DFT results

Task: estimate the DFT (r2SCAN) result for InAlO$_{3}$ in Pnma.
Answer: largest principal value of the r2SCAN BTE lattice thermal conductivity tensor at room temperature 21.19 W/(m K)

Task: estimate the DFT (r2SCAN) result for delafossite YCuO$_{2}$ in R$\bar{3}$m (temperature: 300).
Answer: largest principal value of the r2SCAN BTE lattice thermal conductivity tensor at room temperature 23.56 W/(m K), mean κ$_{lat}$ at room temperature with no phonon–isotope scattering (r2SCAN phonon BTE) 20.50 W/(m K), τ$_{4ph}$⁻¹/τ$_{tot}$⁻¹ for heat-carrying modes (r2SCAN-BTE, T = 300 K) 16.2 %, thermal-conductivity-weighted median phonon mean free path at room temperature from r2SCAN BTE calculations 130.1 nm, lattice contribution to the thermal conductivity along a at room temperature (Boltzmann transport, r2SCAN functional) 18.50 W/(m K) and lattice thermal conductivity along the b axis at room temperature (BTE, r2SCAN) 18.50 W/(m K)

Task: estimate the DFT (r2SCAN) result for MoBO3 in #167 (temperature: 300) (remark: without scattering by spins).
Answer: largest principal value of the r2SCAN BTE lattice thermal conductivity tensor at room temperature 34.18 W/(m K), mean κ$_{lat}$ at room temperature with no phonon–isotope scattering (r2SCAN phonon BTE) 35.40 W/(m K), lattice contribution to the thermal conductivity along a at room temperature (Boltzmann transport, r2SCAN functional) 34.18 W/(m K), lattice thermal conductivity along the b axis at room temperature (BTE, r2SCAN) 34.18 W/(m K) and κ$_{ph}$ ∥ c (300 K, BTE, r2SCAN) 30.61 W/(m K)

Q: What does r2SCAN+rVV10 give for Zn3TeS2 in Cmc21 (temperature: 300)?
A: The largest principal value of the r2SCAN BTE lattice thermal conductivity tensor at room temperature is 15.54 W/(m K), the mean κ$_{lat}$ at room temperature with no phonon–isotope scattering (r2SCAN phonon BTE) is 15.88 W/(m K), the τ$_{4ph}$⁻¹/τ$_{tot}$⁻¹ for heat-carrying modes (r2SCAN-BTE, T = 300 K) is 19.6 %, the thermal-conductivity-weighted median phonon mean free path at room temperature from r2SCAN BTE calculations is 249.1 nm, the lattice contribution to the thermal conductivity along a at room temperature (Boltzmann transport, r2SCAN functional) is 14.54 W/(m K) and the lattice thermal conductivity along the b axis at room temperature (BTE, r2SCAN) is 14.33 W/(m K).

Q: What does DFT (r2SCAN) give for CaAs2O6 in C2/c?
A: The largest principal value of the r2SCAN BTE lattice thermal conductivity tensor at room temperature is 3.55 W/(m K).

Task: estimate the r2SCAN+rVV10 result for BeI$_{2}$ (beryllium iodide) in Ibam (temperature: 300).
Answer: largest principal value of the r2SCAN BTE lattice thermal conductivity tensor at room temperature 3.41 W/(m K), mean κ$_{lat}$ at room temperature with no phonon–isotope scattering (r2SCAN phonon BTE) 1.48 W/(m K), τ$_{4ph}$⁻¹/τ$_{tot}$⁻¹ for heat-carrying modes (r2SCAN-BTE, T = 300 K) 21.4 %, thermal-conductivity-weighted median phonon mean free path at room temperature from r2SCAN BTE calculations 8.7 nm, lattice contribution to the thermal conductivity along a at room temperature (Boltzmann transport, r2SCAN functional) 0.52 W/(m K) and lattice thermal conductivity along the b axis at room temperature (BTE, r2SCAN) 0.51 W/(m K)

Task: estimate the r2SCAN+rVV10 result for Cs2Cd3Te4 in Ibam (temperature: 300).
Answer: largest principal value of the r2SCAN BTE lattice thermal conductivity tensor at room temperature 0.60 W/(m K), mean κ$_{lat}$ at room temperature with no phonon–isotope scattering (r2SCAN phonon BTE) 0.54 W/(m K), τ$_{4ph}$⁻¹/τ$_{tot}$⁻¹ for heat-carrying modes (r2SCAN-BTE, T = 300 K) 14.0 %, thermal-conductivity-weighted median phonon mean free path at room temperature from r2SCAN BTE calculations 12.7 nm, lattice contribution to the thermal conductivity along a at room temperature (Boltzmann transport, r2SCAN functional) 0.56 W/(m K) and lattice thermal conductivity along the b axis at room temperature (BTE, r2SCAN) 0.60 W/(m K)

Task: estimate the DFT (r2SCAN) result for Mg2ZnSbAs in P3m1 (temperature: 300).
Answer: largest principal value of the r2SCAN BTE lattice thermal conductivity tensor at room temperature 1.41 W/(m K), mean κ$_{lat}$ at room temperature with no phonon–isotope scattering (r2SCAN phonon BTE) 1.33 W/(m K), τ$_{4ph}$⁻¹/τ$_{tot}$⁻¹ for heat-carrying modes (r2SCAN-BTE, T = 300 K) 11.2 %, thermal-conductivity-weighted median phonon mean free path at room temperature from r2SCAN BTE calculations 6.4 nm, lattice contribution to the thermal conductivity along a at room temperature (Boltzmann transport, r2SCAN functional) 1.41 W/(m K) and lattice thermal conductivity along the b axis at room temperature (BTE, r2SCAN) 1.41 W/(m K)

Task: estimate the DFT (r2SCAN) result for Tl$_{2}$Ga$_{3}$Al$_{3}$Te$_{10}$ in R32 (temperature: 300).
Answer: largest principal value of the r2SCAN BTE lattice thermal conductivity tensor at room temperature 0.62 W/(m K), mean κ$_{lat}$ at room temperature with no phonon–isotope scattering (r2SCAN phonon BTE) 0.46 W/(m K), τ$_{4ph}$⁻¹/τ$_{tot}$⁻¹ for heat-carrying modes (r2SCAN-BTE, T = 300 K) 12.0 %, thermal-conductivity-weighted median phonon mean free path at room temperature from r2SCAN BTE calculations 42.4 nm, lattice contribution to the thermal conductivity along a at room temperature (Boltzmann transport, r2SCAN functional) 0.38 W/(m K) and lattice thermal conductivity along the b axis at room temperature (BTE, r2SCAN) 0.38 W/(m K)

Task: estimate the DFT (r2SCAN) result for Zr$_{2}$Nb$_{2}$MoN$_{6}$ in Cmcm (temperature: 300).
Answer: largest principal value of the r2SCAN BTE lattice thermal conductivity tensor at room temperature 27.91 W/(m K), mean κ$_{lat}$ at room temperature with no phonon–isotope scattering (r2SCAN phonon BTE) 29.63 W/(m K), τ$_{4ph}$⁻¹/τ$_{tot}$⁻¹ for heat-carrying modes (r2SCAN-BTE, T = 300 K) 3.6 %, thermal-conductivity-weighted median phonon mean free path at room temperature from r2SCAN BTE calculations 79.2 nm, lattice contribution to the thermal conductivity along a at room temperature (Boltzmann transport, r2SCAN functional) 26.55 W/(m K) and lattice thermal conductivity along the b axis at room temperature (BTE, r2SCAN) 27.91 W/(m K)

Q: What does DFT (r2SCAN) give for NaLuO$_{2}$ in R$\bar{3}$m (temperature: 300)?
A: The largest principal value of the r2SCAN BTE lattice thermal conductivity tensor at room temperature is 13.80 W/(m K), the mean κ$_{lat}$ at room temperature with no phonon–isotope scattering (r2SCAN phonon BTE) is 10.89 W/(m K), the τ$_{4ph}$⁻¹/τ$_{tot}$⁻¹ for heat-carrying modes (r2SCAN-BTE, T = 300 K) is 8.7 %, the thermal-conductivity-weighted median phonon mean free path at room temperature from r2SCAN BTE calculations is 37.3 nm, the lattice contribution to the thermal conductivity along a at room temperature (Boltzmann transport, r2SCAN functional) is 13.80 W/(m K) and the lattice thermal conductivity along the b axis at room temperature (BTE, r2SCAN) is 13.80 W/(m K).

Q: What does DFT (r2SCAN) give for Be$_{2}$BAsSeS in P3m1 (temperature: 300)?
A: The largest principal value of the r2SCAN BTE lattice thermal conductivity tensor at room temperature is 122.27 W/(m K), the mean κ$_{lat}$ at room temperature with no phonon–isotope scattering (r2SCAN phonon BTE) is 142.21 W/(m K), the τ$_{4ph}$⁻¹/τ$_{tot}$⁻¹ for heat-carrying modes (r2SCAN-BTE, T = 300 K) is 5.7 %, the thermal-conductivity-weighted median phonon mean free path at room temperature from r2SCAN BTE calculations is 199.0 nm, the lattice contribution to the thermal conductivity along a at room temperature (Boltzmann transport, r2SCAN functional) is 122.27 W/(m K) and the lattice thermal conductivity along the b axis at room temperature (BTE, r2SCAN) is 122.27 W/(m K).